formula; symmetry; method; result
Ba3LaBi2 intermetallic; Immm, #71; r2SCAN; average volume per atom 42.8 Å³/atom
GaAl2Sb2As; P3m1; MS2; theoretical energy band gap 0.00 eV